HSE gives P2Se5 (Fdd2) (+1.2% biaxial strain in the (100) plane) a calculated E_gap of 1.3 eV. In experiments on TiO2 (anatase, I41/amd) at ambient pressure, the band gap is 3.2 eV (bulk). GW (G0W0@PBE) gives anatase titanium(IV) oxide (I4₁/amd) (at p = 6 GPa) a calculated E_gap of 3.5 eV.